DFT results

At the r2SCAN+rVV10 level, PtGaTaTe5 (platinum gallium tantalum telluride) [No. 147] shows a magnetization M of 0.00 Bohr magnetons per atom.
At the r2SCAN+rVV10 level, Fe2Au5As3 (iron gold arsenide) [No. 31] (remark: the magnetic order is undecided) shows a magnetization M of 0.16 Bohr magnetons per atom.